Measurements on BP (F-43m) find an electron mobility of 120 cm²/(V s) (300 K, drift mobility, purest material) and an electron mobility of 40 cm²/(V s) (300 K). Measurements on BP (adamantine, F-43m) find a hole mobility of 500 cm²/(V s) (300 K, Hall mobility). At the PBEsol on HSE06 bands + SOC level, wurtzite boron phosphide (remark: doubtful) shows an electron mobility at 300 K (mean over directions) of 3582 cm²/(V s), an electron mobility at 300 K (in the basal plane) of 2838 cm²/(V s), an electron mobility at 300 K (along c) of 5068 cm²/(V s), an electron mobility at 300 K (along the stress) of 2838 cm²/(V s), an electron mobility at 300 K (across the stress, on average) of 3953 cm²/(V s) and a hole mobility at 300 K (mean over directions) of 2028 cm²/(V s).
At the DFT-PBEsol level, CdHg2S6Zn3 [Pmm2] shows a transverse speed of sound in a polycrystal of 2.028 km/s and an elastic Debye temperature of 242.3 K.